When copper on the gallium site with added hydrogen near the interface of a-SiO₂ on a-InGaZnO₄ (2.8 Å from interface 1 on the amorphous InGaZnO₄ side) is calculated with HSE06 (remark: one site in one model; shallow levels aren't counted; a broken-symmetry spin state), the stable charge state at the VBM of amorphous InGaZnO₄ is 3 e and the most stable charge state when E_F lies at the CBM of a-InGaZnO₄ is 0.00 e.